Simulation summary

Task: estimate the DFT-HSE06 result for monoclinic Na<sub>3</sub>CrH<sub>7</sub> in Cm, monoclinic.
Answer: computed bandgap 4.51 eV

Task: estimate the DFT-HSE06 result for Ca11AlSb9 in Iba2.
Answer: computed bandgap 1.46 eV

Q: What does DFT-HSE06 give for monoclinic C<sub>13</sub>H<sub>16</sub>N<sub>4</sub>O<sub>5</sub> in Cc, monoclinic?
A: The computed bandgap is 3.95 eV.

Task: estimate the DFT-r2SCAN result for TlCeMnS3 in Pnma.
Answer: computed bandgap 0.94 eV

Task: estimate the DFT-HSE06 result for rhombohedral Cs<sub>2</sub>LiInBr<sub>6</sub> in R-3m, rhombohedral.
Answer: computed bandgap 3.42 eV

Q: What does DFT-r2SCAN give for trigonal LiBaGaF<sub>6</sub> in P312, trigonal?
A: The computed bandgap is 7.28 eV.

Q: What does DFT-HSE06 give for C14H8Cu2N14 in P21/c?
A: The computed bandgap is 3.49 eV.

Measurements on BeTe (zinc blende, F-43m) find a band gap of 2.8 eV (300 K, indirect, optical reflection).
Task: estimate the r2SCAN+rVV10 result for BeTe in P-3m1.
Answer: computed bandgap 2.23 eV

Q: What does DFT-r2SCAN give for hexagonal Hf<sub>3</sub>O in P6<sub>3</sub>22, hexagonal?
A: The computed bandgap is 0.00 eV.

Task: estimate the DFT-HSE06 result for tetragonal MnSnRuO<sub>6</sub> in P4<sub>2</sub>nm, tetragonal.
Answer: computed bandgap 1.42 eV

Q: What does DFT-HSE06 give for RaPtCl5 in C2/c?
A: The computed bandgap is 0.76 eV.

Q: What does DFT-HSE06 give for rhombohedral Na<sub>2</sub>LiPuCl<sub>6</sub> in R3, rhombohedral?
A: The computed bandgap is 3.70 eV.

Q: What does DFT-r2SCAN give for PdAuO2 in C2/m?
A: The computed bandgap is 0.00 eV.

Q: What does DFT-HSE06 give for monoclinic FeNpO<sub>4</sub> in P2<sub>1</sub>/c, monoclinic?
A: The computed bandgap is 1.32 eV.

Task: estimate the DFT-r2SCAN result for orthorhombic V<sub>5</sub>Rh<sub>6</sub>Ga in Immm, orthorhombic.
Answer: computed bandgap 0.00 eV

Task: estimate the DFT-HSE06 result for CsLi3Ca4Br12 in Im-3.
Answer: computed bandgap 5.79 eV

Q: What does DFT-HSE06 give for monoclinic Rb<sub>2</sub>HfSi<sub>2</sub>O<sub>7</sub> in P2<sub>1</sub>/m, monoclinic?
A: The computed bandgap is 6.51 eV.

Q: What does GW (G0W0@r2SCAN) give for langasite-type La<sub>3</sub>Zn<sub>3</sub>Ge<sub>2</sub>SbO<sub>14</sub>?
A: The computed bandgap is 5.44 eV.

Task: estimate the DFT-HSE06 result for hexagonal LaAuSi in P6<sub>3</sub>/mmc, hexagonal.
Answer: computed bandgap 0.00 eV

Q: What does DFT-HSE06 give for cubic Ca<sub>2</sub>OsH<sub>6</sub> in Fm-3m, cubic?
A: The computed bandgap is 4.00 eV.

Q: What does DFT-HSE06 give for CsZnNpTe3 in Cmcm, no. 63?
A: The computed bandgap is 1.52 eV.

Task: estimate the r2SCAN+rVV10 result for Cs2LaCeS4 in P-3m1, no. 164.
Answer: computed bandgap 0.74 eV

Task: estimate the DFT-r2SCAN result for tetragonal CaLa<sub>4</sub>Pt<sub>4</sub> in I4/m, tetragonal.
Answer: computed bandgap 0.00 eV

Task: estimate the r2SCAN+rVV10 result for RbYMnSe3 in Cmcm.
Answer: computed bandgap 2.07 eV

Q: What does GW (G0W0@r2SCAN) give for rhombohedral BaGa<sub>2</sub>As<sub>2</sub>O<sub>7</sub> in R32, rhombohedral?
A: The computed bandgap is 6.74 eV.

Task: estimate the DFT-HSE06 result for triclinic C<sub>14</sub>H<sub>8</sub>CuF<sub>4</sub>N<sub>4</sub>O<sub>4</sub> in P-1, triclinic.
Answer: computed bandgap 3.73 eV

Task: estimate the DFT-HSE06 result for Gd2ZnFeO6 in R-3.
Answer: computed bandgap 0.00 eV

Task: estimate the DFT-HSE06 result for CoSnSb in Pmn21.
Answer: computed bandgap 0.00 eV

Q: What does DFT-HSE06 give for Li3ClF2 in Immm?
A: The computed bandgap is 8.16 eV.

Q: What does DFT-HSE06 give for K2SnCl4 in Cmmm?
A: The computed bandgap is 3.71 eV.

Q: What does DFT-HSE06 give for triclinic C<sub>20</sub>H<sub>10</sub>O<sub>18</sub>Sm<sub>2</sub> in P-1, triclinic (remark: 4f levels left out)?
A: The computed bandgap is 3.79 eV.

Task: estimate the DFT-HSE06 result for rhombohedral Sc<sub>6</sub>TeO<sub>12</sub> in R-3, rhombohedral.
Answer: computed bandgap 5.41 eV